compound; space group; system; method; volume [Å³ per atom]
InSnO3Br; #47; +0.8% (001) biaxial strain; MACE-MPA-0 (machine-learned potential); 16.8